Task: estimate the r2SCAN meta-GGA result for the (100) surface of La2Rh2Pd [Immm] (4.6 Å film).
Answer: surface energy 1.1 J/m2